Simulation summary

Q: What does r²SCAN give for Se-doped AlN (P63mc, 6.25% of N sites substituted, 3.0×10²¹ cm⁻³) (neutral dopants in a periodic supercell, undoped r2SCAN lattice parameters, without SOC) (remark: not checked against measurements; the structure may be peculiar to so small a cell)?
A: The computed mean energy of the minority-spin Se p level in the gap (above the valence band edge) is 0.070 eV, the computed bottom of the minority-spin Se p level in the gap (above the valence band edge) is -0.49 eV, the computed top of the minority-spin Se p level in the gap (above the valence band edge) is 0.55 eV, the filling of the minority-spin Se p level in the gap is 100 % and the share on Se of the minority-spin Se p level in the gap is 33 %.